When rhombohedral N₃S₃F₃ (thiazyl fluoride trimer) (space group R-3) is calculated with r2SCAN+rVV10, the mean electron effective mass is 3.40 m_e. When CsBr2F11 (space group I4/mcm) is calculated with DFT-r2SCAN, the calculated least direct gap is 3.52 eV.